Simulation summary

When VPt2Ga (P63/mmc) is calculated with WC, the density of states within about 0.4 eV of the Fermi level is 1.019 states/eV per atom, the spin polarisation near the Fermi level is 37.45 % and the largest spin moment on one atom is 0.444 μB.
When the Co-Ni-Ga compound CoNiGa2 (P4/mmm) (superlattice with a 4 + 4 repeat) is calculated with mBEEF, the density of states within about 0.4 eV of the Fermi level is 0.496 states/eV per atom.
We ran DFT-HSE06 on cobalt silicide (CoSi) (Pmmn) and found that its density of states within about 0.4 eV of the Fermi level is 0.190 states/eV per atom, its spin polarisation near the Fermi level is -22.65 % and its largest spin moment on one atom is 0.904 μB.
We ran DFT-HSE06 on the Hf-Cu-Pd compound Hf2CuPd (Pmm2) (superlattice with a 3 + 3 repeat) and found that its density of states within about 0.4 eV of the Fermi level is 0.418 states/eV per atom.
We ran v2-sregTM on lanthanum ruthenium germanide (LaRuGe) (P4/nmm) and found that its density of states within about 0.4 eV of the Fermi level is 0.707 states/eV per atom.
We ran DFT-r2SCAN on ordered ZrCuSn0.5Si0.5P (P-4m2) and found that its density of states within about 0.4 eV of the Fermi level is 0.178 states/eV per atom.
When the Y-Cr-In compound Y2Cr2In (Cmmm) is calculated with OFR2, the density of states within about 0.4 eV of the Fermi level is 1.036 states/eV per atom.
We ran MS-PBEl on chromium iron silicide (CrFeSi2) (Fm-3m) and found that its density of states within about 0.4 eV of the Fermi level is 0.818 states/eV per atom, its spin polarisation near the Fermi level is -73.05 % and its largest spin moment on one atom is 1.292 μB.
We ran DFT-HSE06 on ordered Hf0.5Zr0.5NiSiGe (Pm) (superlattice with a 2 + 2 repeat) and found that its density of states within about 0.4 eV of the Fermi level is 0.439 states/eV per atom.
When the Ti-W-Al-Ga compound Ti2WAl2Ga (C2/m) is calculated with rSCAN, the density of states within about 0.4 eV of the Fermi level is 0.635 states/eV per atom.
When GePoS (P2_1/m) is calculated with r2SCAN+rVV10, the density of states within about 0.4 eV of the Fermi level is 0.462 states/eV per atom.
When Co2CuPtNi2Si6 (Pm) (1 + 1 superlattice) is calculated with DFT-PBEsol, the density of states within about 0.4 eV of the Fermi level is 0.462 states/eV per atom.
When hafnium zirconium carbide (Hf2Zr2C) (P4/mmm) (superlattice with a 3 + 3 repeat) is calculated with DFT-PBEsol, the density of states within about 0.4 eV of the Fermi level is 1.105 states/eV per atom.
When the La-Pd-Cu-Ag compound La4Pd4CuAg (Pmmm) (superlattice with a 1 + 1 repeat) is calculated with DFT-PBEsol, the density of states within about 0.4 eV of the Fermi level is 0.717 states/eV per atom.
We ran HSE03 on MgHfZr (P21/m) (2 + 2 superlattice) and found that its density of states within about 0.4 eV of the Fermi level is 0.503 states/eV per atom.
When UAsSe (P4/nmm) is measured, the ordered moment is 1.5 μB (ZrSiS type, for U). When UAsSe (P4/nmm) is calculated with DFT-r2SCAN, the density of states within about 0.4 eV of the Fermi level is 0.854 states/eV per atom, the spin polarisation near the Fermi level is 82.98 % and the largest spin moment on one atom is 2.419 μB.
We ran DFT-r2SCAN on rock-salt VC (Fm-3m) and found that its density of states within about 0.4 eV of the Fermi level is 0.543 states/eV per atom.
When magnesium scandium oxide (MgSc2O) (R-3m) is calculated with DFT-r2SCAN, the density of states within about 0.4 eV of the Fermi level is 0.595 states/eV per atom.
We ran WC on Nb6CoRh (Pm-3) (1 + 1 superlattice) and found that its density of states within about 0.4 eV of the Fermi level is 0.988 states/eV per atom.
When the Zr-Pt-Pd compound Zr6PtPd (Pm-3) is calculated with optB86b-vdW, the density of states within about 0.4 eV of the Fermi level is 1.150 states/eV per atom.
We ran DFT-PBEsol on Fe2CuCo2NiCdGa (P-4m2) (2 + 2 superlattice) and found that its density of states within about 0.4 eV of the Fermi level is 0.726 states/eV per atom, its spin polarisation near the Fermi level is -43.40 % and its largest spin moment on one atom is 2.763 μB.
We ran WC on MoPd2 (I4/mmm) and found that its density of states within about 0.4 eV of the Fermi level is 0.763 states/eV per atom.
When the Ir-Ni compound IrNi3 (Imm2) is calculated with HSE12s (remark: doubtful: the cells may be in different spin or electronic states, so their differences needn't come from the stated change), the density of states within about 0.4 eV of the Fermi level is 0.341 states/eV per atom, the spin polarisation near the Fermi level is -37.42 % and the largest spin moment on one atom is 1.386 μB.
We ran DFT-HSE06 on Y2FeAg (P4/mmm) and found that its density of states within about 0.4 eV of the Fermi level is 0.471 states/eV per atom, its spin polarisation near the Fermi level is 9.73 % and its largest spin moment on one atom is 2.550 μB.